Calculated properties

NbTaN2 [P-6m2], F on the N site (next to 6 Nb), 6.25% F | DFT (PBEsol) | density of states within about 0.4 eV of the Fermi level: 0.196 states/eV per atom
Pt2Sr [Fd-3m], Zr on the Sr site, 1 in 8 | revTPSS | density of states within about 0.4 eV of the Fermi level: 0.596 states/eV per atom
ScNi2 [Fd-3m], Hf substituting for Sc, 1 in 8 | DFT (PBEsol) | density of states within about 0.4 eV of the Fermi level: 0.773 states/eV per atom
V3TiO8 [P2/m], Sc on the vanadium site (site 2 of 2), 16.7% Sc | DFT (PBEsol) | density of states within about 0.4 eV of the Fermi level: 0.351 states/eV per atom | spin polarisation near the Fermi level: 72.75 % | net spin moment of the cell: 4 μB | largest spin moment on one atom: 0.826 μB
BiNb6Sb [Pm-3] | DFT (PBE) | density of states within about 0.4 eV of the Fermi level: 0.597 states/eV per atom
Zr2HfN3 [P-3m1], Pb on the Zr site, 1 in 8 | PW91 | density of states within about 0.4 eV of the Fermi level: 0.293 states/eV per atom
PtCuAl4 [I422] | DFT (PBEsol) | density of states within about 0.4 eV of the Fermi level: 0.363 states/eV per atom
ZrHf [P-6m2], neutral Hf vacancy, 36-atom cell | DFT (PBEsol) | density of states within about 0.4 eV of the Fermi level: 1.012 states/eV per atom
half-Heusler MnCoSb [F-43m], Cu substituting for Co, 1 in 8 | DFT (PBE) | density of states within about 0.4 eV of the Fermi level: 0.559 states/eV per atom | net spin moment of the cell: 26.03 μB | largest spin moment on one atom: 3.404 μB
NbCo3 [P63/mmc] | rVV10 (remark: doubtful: the average over energy may be far from the value at the Fermi level itself, and can even change the other way) | density of states within about 0.4 eV of the Fermi level: 1.109 states/eV per atom
ZrTaC2 [P4/mmm] | DFT (PBE) | density of states within about 0.4 eV of the Fermi level: 0.262 states/eV per atom
ZnAu2SiO4 [P-3m1], neutral O vacancy (3-fold site), 32-atom cell | DFT (PBE) (remark: doubtful) | density of states within about 0.4 eV of the Fermi level: 0.570 states/eV per atom
NbTiGe4 [F222] | DFT (PBEsol) | density of states within about 0.4 eV of the Fermi level: 0.348 states/eV per atom
HfNbC2 [Pmmn] | DFT (LDA) | density of states within about 0.4 eV of the Fermi level: 0.288 states/eV per atom
rhenium trioxide [P6322], Nb on the Re site, under +1.5% of biaxial strain in the (0001) plane, 16.7% Nb | DFT (r2SCAN) | density of states within about 0.4 eV of the Fermi level: 0.248 states/eV per atom
Th4AsP3 [Im-3m], Si on the As site, 1 in 4 | DFT (PBEsol) | density of states within about 0.4 eV of the Fermi level: 0.686 states/eV per atom
gold diantimonide [Pa-3], Zn on the Au site, 25% Zn | DFT (r2SCAN) | density of states within about 0.4 eV of the Fermi level: 0.357 states/eV per atom
Ti2ZrHfN4 [I-4m2], neutral Ti vacancy (site 1 of 2), 32-atom cell | DFT (PBEsol) | density of states within about 0.4 eV of the Fermi level: 0.355 states/eV per atom
Hf2Te3S3, neutral Te vacancy (next to 1 S) in a sheet, 32-atom cell | DFT (PBE) | density of states within about 0.4 eV of the Fermi level: 0.177 states/eV per atom
TaWO4 [P-421m], neutral Ta vacancy, 24-atom cell | DFT (r2SCAN) | density of states within about 0.4 eV of the Fermi level: 0.338 states/eV per atom
L12 LiAu3 | DFT (PBEsol) (remark: doubtful) | density of states within about 0.4 eV of the Fermi level: 0.235 states/eV per atom
NbTa2HfC4 [Cmmm], Zr on the Ta site, 25% Zr | DFT (PBE) | density of states within about 0.4 eV of the Fermi level: 0.302 states/eV per atom
TaWCo6 [P-6m2], Ni substituting for Co (site 2 of 2), 5.56% Ni | DFT (PBE) | density of states within about 0.4 eV of the Fermi level: 0.849 states/eV per atom | spin polarisation near the Fermi level: -15.71 % | net spin moment of the cell: 6.521 μB | largest spin moment on one atom: 0.501 μB
SnSi2Ge3 [P3m1] | AM05+SOC | density of states within about 0.4 eV of the Fermi level: 0.080 states/eV per atom
CdAg4MgLi2 [R-3m] | DFT (PBEsol) | density of states within about 0.4 eV of the Fermi level: 0.320 states/eV per atom
L21 InCu2La | r2SCAN+SOC | density of states within about 0.4 eV of the Fermi level: 0.389 states/eV per atom
tantalum nitride [P-6m2], under -2.4% of biaxial strain in the (0001) plane | DFT (PBE) | density of states within about 0.4 eV of the Fermi level: 0.047 states/eV per atom
C38-type manganese aluminum germanide, Mg on the Mn site, 12.5% Mg | DFT (PBEsol) | density of states within about 0.4 eV of the Fermi level: 0.479 states/eV per atom | spin polarisation near the Fermi level: -24.58 % | net spin moment of the cell: 13.21 μB | largest spin moment on one atom: 2.039 μB
ScGeSbTe4 [R3m], neutral Te vacancy (next to 3 Sb and 3 Sc), 28-atom cell | rVV10 (remark: doubtful) | density of states within about 0.4 eV of the Fermi level: 0.299 states/eV per atom
TiIrO4 [Cmmm], N substituting for O (next to 2 Ir and 1 Ti), 3.12% N | DFT (r2SCAN) | density of states within about 0.4 eV of the Fermi level: 0.344 states/eV per atom
A15 Mo3Ge, Ga on the Ge site, 25% Ga | DFT (r2SCAN) | density of states within about 0.4 eV of the Fermi level: 0.478 states/eV per atom
TiCo2Be [Fm-3m] | WC | density of states within about 0.4 eV of the Fermi level: 0.328 states/eV per atom